vdW-DF2 run on CoSb2O3Br2, Pb incorporated on the Sb sublattice (Pb_Sb) in a sheet, doped with 12.5% lead (remark: not the ground state) finished: total spin magnetic moment of the cell = 13 Bohr magnetons, max. atomic spin moment m_s = 2.586 Bohr magnetons
LDA run on cubic BaSi2, Re incorporated on the Si sublattice (Re_Si), substituted fraction x = 1/16 (remark: doubtful) finished: total spin magnetic moment of the cell = 0.001 Bohr magnetons, max. atomic spin moment m_s = 0.000 Bohr magnetons
mBEEF run on stannite Cu2ZnSiTe4 (space group I-42m), As substituting for Zn, 1 in 4 (remark: doubtful) finished: total spin magnetic moment of the cell = 0.111 Bohr magnetons, max. atomic spin moment m_s = 0.029 Bohr magnetons
MS1 run on Ac2O3 (space group P-3m1, no. 164), N incorporated on the O sublattice (N_O) (6-fold site), substituted fraction x = 1/27 finished: total spin magnetic moment of the cell = 0.998 Bohr magnetons, max. atomic spin moment m_s = 0.539 Bohr magnetons
PBEsol run on Cs2MgFeC6N6 (space group Fm-3m, no. 225), B incorporated on the C sublattice (B_C), substituted fraction x = 1/12 finished: total spin magnetic moment of the cell = 1 Bohr magnetons, max. atomic spin moment m_s = 0.578 Bohr magnetons
r2SCAN+D3(BJ) run on scheelite LaNbO4, Hf incorporated on the Nb sublattice (Hf_Nb), doped with 12.5% hafnium finished: total spin magnetic moment of the cell = 1 Bohr magnetons, max. atomic spin moment m_s = 0.119 Bohr magnetons
rev-vdW-DF2 run on WCl2Br2 (space group Immm, no. 71), neutral Br vacancy (V_Br) (site 1 of 2), cell size N_atoms = 30 (remark: doubtful) finished: total spin magnetic moment of the cell = 0.185 Bohr magnetons, max. atomic spin moment m_s = 0.022 Bohr magnetons
r2SCAN+rVV10 run on Ag2SeO3 (space group P21/c), Sb substituting for Se, 1 in 8 finished: total spin magnetic moment of the cell = 1 Bohr magnetons, max. atomic spin moment m_s = 0.382 Bohr magnetons
r2SCAN run on titanite-type CaGe2O5 (space group C2/c, no. 15), Cu incorporated on the Ge sublattice (Cu_Ge) (4-fold site), substituted fraction x = 1/8 finished: total spin magnetic moment of the cell = 3 Bohr magnetons, max. atomic spin moment m_s = 1.010 Bohr magnetons
r2SCAN+D3(BJ) run on Mg3V2O8 (space group Cmce, no. 64), In incorporated on the Mg sublattice (In_Mg) (site 2 of 2), substituted fraction x = 1/6 finished: total spin magnetic moment of the cell = 1 Bohr magnetons, max. atomic spin moment m_s = 0.369 Bohr magnetons
OFR2 run on CdIn2O4 (space group I4_1/amd, no. 141), Tl incorporated on the Cd sublattice (Tl_Cd), substituted fraction x = 1/4 (remark: doubtful) finished: total spin magnetic moment of the cell = 0.109 Bohr magnetons, max. atomic spin moment m_s = 0.027 Bohr magnetons
PBEsol+SOC run on hexagonal LiO (space group P6_3/mmc, no. 194), Hf incorporated on the Li sublattice (Hf_Li) (site 2 of 2), substituted fraction x = 1/16 finished: total spin magnetic moment of the cell = 3.003 Bohr magnetons, max. atomic spin moment m_s = 0.369 Bohr magnetons, largest single-atom μ_orb (magnitude) = 0.005 Bohr magnetons
LDA run on Na2LiTlCl6 (space group R3), neutral Tl vacancy, 40-atom cell finished: total spin magnetic moment of the cell = 3 Bohr magnetons, max. atomic spin moment m_s = 0.487 Bohr magnetons
vdW-DF2 run on BaTa2O6 (space group P-31m), Ru substituting for Ta, 25% Ru finished: total spin magnetic moment of the cell = 3 Bohr magnetons, max. atomic spin moment m_s = 1.931 Bohr magnetons
PBEsol run on double perovskite Sr2AlTaO6 (space group Fm-3m), Lu substituting for Ta, 1 in 4 (remark: doubtful: the moment doesn't fit the electron count, so bands are partly filled on this k-mesh) finished: total spin magnetic moment of the cell = 1.333 Bohr magnetons, max. atomic spin moment m_s = 0.086 Bohr magnetons
r2SCAN run on double perovskite Ba2MoNiO6 (space group Fm-3m), neutral Ni-on-Mo antisite, 40-atom cell (remark: not the ground state; doubtful: the moment doesn't fit the electron count, so bands are partly filled on this k-mesh) finished: total spin magnetic moment of the cell = 9.376 Bohr magnetons, max. atomic spin moment m_s = 1.720 Bohr magnetons
WC run on orthorhombic BeSiN2 (space group Pna2_1, no. 33), In incorporated on the Si sublattice (In_Si), substituted fraction x = 1/8 (remark: doubtful: the moment doesn't fit the electron count, so bands are partly filled on this k-mesh) finished: total spin magnetic moment of the cell = 0.898 Bohr magnetons, max. atomic spin moment m_s = 0.082 Bohr magnetons
LDA+U run on KFeTi2O6 (space group C2/c, no. 15), N incorporated on the O sublattice (N_O) (site 3 of 3), substituted fraction x = 1/24 (remark: not the ground state) finished: total spin magnetic moment of the cell = 19 Bohr magnetons, max. atomic spin moment m_s = 4.079 Bohr magnetons
r2SCAN run on Ba2GaNbO6 (space group P4/mmm), N substituting for O (next to 1 Ga and 1 Nb), 1 in 24 finished: total spin magnetic moment of the cell = 1 Bohr magnetons, max. atomic spin moment m_s = 0.425 Bohr magnetons
PBE0 run on Ba2LaRuO6 (space group P-1, no. 2), Lu incorporated on the Ba sublattice (Lu_Ba), doped with 25% lutetium (remark: not the ground state) finished: total spin magnetic moment of the cell = 5 Bohr magnetons, max. atomic spin moment m_s = 2.170 Bohr magnetons
PBEsol run on CrZnSF5 (space group P1, no. 1), Al incorporated on the Zn sublattice (Al_Zn) (4-fold site), substituted fraction x = 1/4 finished: total spin magnetic moment of the cell = 11 Bohr magnetons, max. atomic spin moment m_s = 2.503 Bohr magnetons
r2SCAN run on MnCoO4 (space group C2/m, no. 12), Cr incorporated on the Mn sublattice (Cr_Mn), substituted fraction x = 1/6 finished: total spin magnetic moment of the cell = 23 Bohr magnetons, max. atomic spin moment m_s = 2.679 Bohr magnetons
r2SCAN run on VMoF6 (space group R-3), neutral Mo vacancy, 32-atom cell finished: total spin magnetic moment of the cell = 14 Bohr magnetons, max. atomic spin moment m_s = 1.894 Bohr magnetons
WC run on Co3Ag4Cu5 (space group P3m1, no. 156), Cd incorporated on the Cu sublattice (Cd_Cu) (site 2 of 5), doped with 20% cadmium (remark: doubtful) finished: total spin magnetic moment of the cell = 4.938 Bohr magnetons
r2SCAN+rVV10 run on LiLa2FeO6 (space group R-3, no. 148), Pd incorporated on the Li sublattice (Pd_Li), substituted fraction x = 1/4 (remark: not the ground state) finished: total spin magnetic moment of the cell = 15 Bohr magnetons, max. atomic spin moment m_s = 3.159 Bohr magnetons
PBEsol run on Cd2GeAs4 (space group Pnma, no. 62), Mn incorporated on the As sublattice (Mn_As) (4-fold site), substituted fraction x = 1/16 (remark: doubtful: the moment doesn't fit the electron count, so bands are partly filled on this k-mesh) finished: total spin magnetic moment of the cell = 4.444 Bohr magnetons, max. atomic spin moment m_s = 3.582 Bohr magnetons
r2SCAN run on Rb2Mn3O4 (space group P-1, no. 2), Fe incorporated on the Mn sublattice (Fe_Mn) (site 2 of 2), substituted fraction x = 1/12 (remark: not the ground state) finished: total spin magnetic moment of the cell = 59 Bohr magnetons, max. atomic spin moment m_s = 4.183 Bohr magnetons
TASK run on In2Ga2S3Te (space group Pm, no. 6), Pb incorporated on the In sublattice (Pb_In) (6-fold site), substituted fraction x = 1/8 finished: total spin magnetic moment of the cell = 1 Bohr magnetons, max. atomic spin moment m_s = 0.260 Bohr magnetons
PBEsol run on ZnMnSiO5 (space group P-1, no. 2), Ta incorporated on the Mn sublattice (Ta_Mn) (site 1 of 2), substituted fraction x = 1/4 (remark: not the ground state) finished: total spin magnetic moment of the cell = 10 Bohr magnetons, max. atomic spin moment m_s = 2.908 Bohr magnetons
PBEsol run on perovskite YGaO3 (space group Pnma), Ti substituting for Y, 1 in 8 finished: total spin magnetic moment of the cell = 1 Bohr magnetons, max. atomic spin moment m_s = 0.778 Bohr magnetons
PBEsol run on Ru2Co (space group P-3m1), Pd substituting for Ru, 1 in 18 (remark: doubtful) finished: total spin magnetic moment of the cell = 7.488 Bohr magnetons
vdW-DF-cx run on NaHClBr (space group Cm, no. 8), Te incorporated on the Br sublattice (Te_Br), substituted fraction x = 1/9 finished: total spin magnetic moment of the cell = 1 Bohr magnetons, max. atomic spin moment m_s = 0.700 Bohr magnetons